DFT results

r2SCAN+rVV10 shifted to the HSE06 gap predicts that KRb3Br4 [Cmmm] has a direct absorption edge (α = 1 μm⁻¹) of 5.56 eV, a theoretical onset–gap separation (E_onset − E_gap) of 0.01 eV, a direct absorption edge (α = 10 μm⁻¹) of 6.33 eV, an absorption coefficient at 589 nm from direct transitions of 0.00 per μm and an ideal solar cell efficiency for a 0.5 μm thick absorber with direct absorption only of 0.0 %. r2SCAN+U+rVV10 shifted to the HSE06 gap predicts that RbCdVBr6 [C2] has a direct absorption edge (α = 1 μm⁻¹) of 2.85 eV, a theoretical onset–gap separation (E_onset − E_gap) of 0.10 eV, a direct absorption edge (α = 10 μm⁻¹) of 4.73 eV, an absorption coefficient at 589 nm from direct transitions of 0.00 per μm and an ideal solar cell efficiency for a 0.5 μm thick absorber with direct absorption only of 4.9 %.